With r2SCAN, we obtain for a free-standing 1.58 nm diameter [2-1-10] nanowire of MoP (P6̄m2) (44 atoms/cell, cell formula Mo₂₂P₂₂) a fractional coordination loss 1 − ⟨Z⟩/Z_bulk of the ideal cut (neighbors within 2.94 Å) of 15 % and a ratio of undercoordinated to total atoms Nuc/N_tot for the ideal bulk truncation of 41 %.